Formula & Symmetry & Case & Method & Remark & Result & experiment \\
\hline
CdZn$_4$S$_4$Te & R3m & - & SevenNet-l3i5 (machine-learned potential) & - & Voigt–Reuss–Hill shear modulus 14.08 GPa; polycrystalline Young's modulus (Hill) 39.06 GPa; elastic tensor component C$_{11}$ 78.71 GPa; elastic tensor component C$_{12}$ 42.70 GPa; elastic tensor component C$_{13}$ 41.76 GPa; elastic tensor component C$_{33}$ 113.8 GPa & - \\
Mg$_2$SnSiN$_4$ (100) surface & I$\bar{4}$ & 9.4 Å thick & DFT-LDA & - & ionisation energy 5.26 eV & - \\
rock-salt lithium chloride & - & - & r2SCAN meta-GGA & - & static dielectric constant κ 12.6 & static permittivity 11.1 \\
K$_8$TiPbO$_8$ & P1 & - & DFT (PBEsol) & - & energy of mixing ΔE$_{mix}$ (reference states: K$_4$PbO$_4$ and K$_4$TiO$_4$, both in space group P$\bar{1}$) 4.328 meV per atom & - \\
ordered GaTe$_{0.5}$Se$_{0.5}$ & Cm & - & PET-OMat-S+D3(BJ) (machine-learned potential) & - & formation enthalpy -0.42 eV per atom & - \\
ordered Mg$_{0.25}$Zn$_{0.75}$O & Cm & - & DFT (PBEsol) & - & cell volume per atom 11.8 Å³ per atom & - \\
Fe$_2$PCl & - & Si-on-P substitution (SiP) in a sheet, doped with 25% silicon & DFT (PBEsol) & - & distance between the outermost atomic planes 3.216 Å; average nearest-neighbor distance at the 4-coordinate dopant site 2.303 Å; areal strain based on area per atom 0.367 % & - \\
SnGeBr$_2$I$_2$ & P2/m & Sb-on-Sn substitution (SbSn), 1 out of 4 & rVV10 & - & computed largest E$_g$ near the Fermi energy 1.425 eV; computed E$_{gap}$ (HOMO-LUMO) 0.000 eV & - \\
BN & - & (10-10) film, about 9 Å thick, with In for the outermost B & DFT (PBEsol) & - & mean nearest-neighbour distance 1.609 Å; distance between the outermost atomic planes 9.274 Å; nearest-neighbor distance between a substituted site and the rest of the film 2.160 Å & - \\
Ag & Fm-3m & (001) surface, 12.2 Å film & EAM (force field) & - & surface formation energy 0.94 J m-2 & Ag (Fm-3m): mean surface energy 1.13 J/m² (solid-vapor interface) \\
Mg$_2$CdZnO$_4$ (010) surface & Amm2 & 4.0 Å thick & PBE+D3 & doubtful: it includes the strain energy of another functional's geometry & surface formation energy 3.06 J m-2 & - \\
Ge$_2$WCrTe$_6$ & R3 & - & PBE+D3(BJ) & - & maximum local spin moment 2.828 μB & - \\
CdTeMoO$_6$ & P$\bar{4}$2$_1$m & freestanding sheet, layer count 1 & PBE+D3(BJ) & doubtful & orientationally averaged effective hole mass (harmonic average) 2.432 m0 & - \\
TiNbInC (11$\bar{2}$0) surface & P$\bar{6}$m2 & 4.7 Å thick & PET-MAD-S 1.6 (machine-learned potential) & - & surface formation energy 2.31 J m-2 & - \\
spinel lithium tetrachlorozincate & - & - & SevenNet-l3i5 (machine-learned potential) & - & formation enthalpy -1.56 eV per atom & - \\
rock-salt tin telluride (001) surface & - & 16.0 Å thick & HSEsol & - & computed minimum direct band gap 0.575 eV & bulk SnTe (NaCl type, Fm-3m): band gap 0.3 eV \\
In$_2$Al$_4$NAs$_5$ & P3m1 & neutral As vacancy (VAs) (site 2 of 5), 36-atom simulation cell & PBE+rVV10L & doubtful & total spin moment m$_s$ of the cell 0.125 μB; maximum local spin moment 0.008 μB & - \\
Hf3ZrO8 & P-42m & neutral Hf interstitial, 24-atom cell & r2SCAN meta-GGA & - & computed largest E$_g$ near the Fermi energy 2.535 eV; computed E$_{gap}$ (HOMO-LUMO) 1.233 eV & - \\
rhombohedral Sb2Te3 & R-3m & neutral Sb interstitial, 35-atom cell & r2SCAN+D3(BJ) & - & largest displacement magnitude among host-lattice atoms 0.960 Å & - \\
tin & - & slab cut parallel to the (111) plane, roughly 8 Å in thickness, outermost Sn sites occupied by Ge & DFT-LDA & doubtful & work function 4.33 eV & - \\
Ga$_3$PAs$_2$ (100) surface & I$\bar{4}$m2 & 4.0 Å thick & HSE06@PBE & - & EA 3.37 eV & - \\
WSSe & P-3m1 & sheet, 1 layer & PBE+D3(BJ) & doubtful & electron effective mass m* 0.69 m0 & - \\
TaWMo (11$\bar{2}$0) surface & P3m1 & 11.3 Å thick & DFT (PBE) & - & surface formation energy 2.90 J m-2 & - \\
TaWSe4 & Pmmn & sheet, 1 layer & DFT (PBEsol) & - & DOS within ~0.2 eV of E$_F$ 0.568 states/eV per atom & - \\
zirconium nitride (10$\bar{1}$0) surface & P6$_3$/mmc & 8.2 Å thick & DFT (PBEsol) & - & surface formation energy 2.39 J m-2 & - \\
SrCaTi$_2$O$_6$ & I$\bar{4}$2m & neutral Ca vacancy (VCa), 40-atom cell, μ$_i$ = μ$_i$(pure element) & DFT (PBEsol) & - & E$_f$ 8.87 eV & - \\
Al$_3$B$_5$N$_8$ & Cm & neutral B vacancy (VB) (site 4 of 5), 32-atom cell, μ$_i$ = μ$_i$(pure element) & DFT (PBEsol) & doubtful & E$_f$ 7.20 eV & - \\
Pb$_3$GeTeSe$_3$ & Cm & - & DFT (PBE) & - & electron effective mass m* 0.15 m0 & - \\
ordered Sc$_{0.6}$Al$_{0.4}$N & Immm & - & DFT (PBE) & - & orientationally averaged effective hole mass (harmonic average) 0.414 m0 & - \\
Re$_2$C & P6$_3$/mmc & - & optB88-vdW & - & DOS within ~0.4 eV of E$_F$ 0.269 states/eV per atom & - \\
RuNiAl$_2$ & P4/mmm & - & SevenNet-0 (machine-learned potential) & - & formation enthalpy -0.73 eV per atom & - \\
Pb$_3$C$_2$Ge (11$\bar{2}$0) surface & P3m1 & 4.0 Å thick & DFT (PBE) & - & mean nearest-neighbour distance 2.312 Å; vertical distance between the film's topmost and bottommost nuclei 3.368 Å; closest atom–atom distance 2.201 Å & - \\